{"compound": "gas-phase reaction GaCl2 → GaCl + Cl", "method": "PBE0-D3(BJ)", "R(Ga-Cl_LG) in the reactant, LG = leaving group [Å]": 2.154, "total Wiberg-Mayer bond order to the leaving ligand": 1.04, "relaxed force constant of the breaking bond [N/m]": 208, "q_Bader(LG), reactant (LG = leaving group) [e]": -0.55, "electronic dissociation energy to unrelaxed fragments [kJ/mol]": 211}
{"compound": "gas-phase reaction GaCl2(Me-amd) → GaCl(Me-amd) + Cl", "system": "Me-amd: N,N'-dimethylacetamidinato", "method": "PBE0-D3(BJ)", "R(Ga-Cl_LG) in the reactant, LG = leaving group [Å]": 2.142, "total Wiberg-Mayer bond order to the leaving ligand": 0.92, "relaxed force constant of the breaking bond [N/m]": 229, "q_Bader(LG), reactant (LG = leaving group) [e]": -0.62, "electronic dissociation energy to unrelaxed fragments [kJ/mol]": 445}
{"compound": "gas-phase reaction GaHCl2 → GaHCl + Cl", "method": "PBE0-D3(BJ)", "R(Ga-Cl_LG) in the reactant, LG = leaving group [Å]": 2.119, "total Wiberg-Mayer bond order to the leaving ligand": 1.00, "relaxed force constant of the breaking bond [N/m]": 253, "q_Bader(LG), reactant (LG = leaving group) [e]": -0.58, "electronic dissociation energy to unrelaxed fragments [kJ/mol]": 430}